{"compound": "a-TiO2 with a surface OH coverage of 4.1 per nm²", "system": "reaction O-H* + butanal → O-(butanal·H)*, 1.46 nm² cell", "method": "r2SCAN+rVV10", "remark": "one patch of a glass that a learned potential made", "H–O separation at the saddle point for the bond that forms [Å]": 1.28, "C–O separation at the saddle point for the bond that forms [Å]": 1.46, "dTS(O–H) of the bond cleaved in the reaction [Å]": 1.15, "lower limit of the transition-state imaginary frequency [1/cm]": 726, "zero-point correction to the TS energy referenced to the separated reactants [eV]": 0.00}
{"compound": "a-SiO2 with a surface OH coverage of 4.1 per nm²", "system": "reaction MeSO3H → O3SMe* + H* (by O-H scission, opening one of the surface's Si-O bonds; MeSO3H = methanesulfonic acid), 1.45 nm² cell", "method": "r2SCAN+rVV10", "remark": "one patch of a glass that a learned potential made; the slab has a lower form", "H–O separation at the saddle point for the bond that forms [Å]": 1.07, "O–Si separation at the saddle point for the bond that forms [Å]": 2.00, "dTS(O–H) of the bond cleaved in the reaction [Å]": 1.42, "dTS(O–Si) of the bond cleaved in the reaction [Å]": 1.83, "lower limit of the transition-state imaginary frequency [1/cm]": 64}
{"compound": "amorphous HfO2 with 6.7 OH per nm²", "system": "reaction O-H* + butanal → O-(butanal·H)*, 1.19 nm² cell", "method": "r2SCAN+rVV10", "remark": "one patch of a glass that a learned potential made; other bonds change too", "H–O separation at the saddle point for the bond that forms [Å]": 1.21, "C–O separation at the saddle point for the bond that forms [Å]": 1.44, "dTS(O–H) of the bond cleaved in the reaction [Å]": 1.20, "lower limit of the transition-state imaginary frequency [1/cm]": 814}
{"compound": "bare Ru(0001) surface", "system": "reaction CHO2* + H2 → HCOOH + H* at a full inhibitor layer of HCOOH (bound by HCOOH → CHO2* + ½ H2; 7.6 per nm²), 1.57 nm² cell", "method": "r2SCAN+rVV10", "H–O separation at the saddle point for the bond that forms [Å]": 1.11, "H-H distance at the transition state, for a bond that the reaction breaks [Å]": 1.23, "shorter of the two scissile oxygen–ruthenium bond distances at the transition state [Å]": 2.14, "oxygen–ruthenium distance in the transition state for the longer of the two such bonds broken in the reaction [Å]": 2.47, "lower limit of the transition-state imaginary frequency [1/cm]": 204, "zero-point correction to the TS energy referenced to the separated reactants [eV]": 0.11}
{"compound": "a-Al2O3 with a surface OH coverage of 7.2 per nm²", "system": "reaction BuNH2 → C4H10N* + H* (by N-H scission; BuNH2 = butylamine), 1.11 nm² cell", "method": "r2SCAN+rVV10", "remark": "one patch of a glass that a learned potential made; the slab has a lower form", "H–O separation at the saddle point for the bond that forms [Å]": 1.05, "N–Al separation at the saddle point for the bond that forms [Å]": 1.86, "dTS(N–H) of the bond cleaved in the reaction [Å]": 1.72, "lower limit of the transition-state imaginary frequency [1/cm]": 72}
{"compound": "Cu2O(100) surface bearing 5.6 bridging OH groups per nm², representing the native oxide of copper", "system": "reaction O-H* + AlMe2(OiPr) → O-AlMe2* + iPrOH (AlMe2(OiPr) = isopropoxodimethylaluminium), 1.43 nm² cell", "method": "r2SCAN+rVV10", "H–O separation at the saddle point for the bond that forms [Å]": 1.27, "Al–O separation at the saddle point for the bond that forms [Å]": 1.88, "dTS(O–H) of the bond cleaved in the reaction [Å]": 1.19, "dTS(Al–O) of the bond cleaved in the reaction [Å]": 1.85, "lower limit of the transition-state imaginary frequency [1/cm]": 1002, "zero-point correction to the TS energy referenced to the separated reactants [eV]": -0.06}
{"compound": "a-Si3N4 surface bearing 4.3 NH2 groups and 4.3 NH groups per nm²", "system": "reaction C5H9O2* + H2 → tBuCOOH + H* at a full inhibitor layer of pivalic acid (bound by tBuCOOH + NH2* → C5H9O2* + NH3; 3.4 per nm²), 1.16 nm² cell", "method": "r2SCAN+rVV10", "remark": "one patch of a glass that a learned potential made; the slab has a lower form", "H–O separation at the saddle point for the bond that forms [Å]": 1.19, "H–Si separation at the saddle point for the bond that forms [Å]": 1.67, "H-H distance at the transition state, for a bond that the reaction breaks [Å]": 1.02, "dTS(O–Si) of the bond cleaved in the reaction [Å]": 1.83, "lower limit of the transition-state imaginary frequency [1/cm]": 772, "zero-point correction to the TS energy referenced to the separated reactants [eV]": 0.16}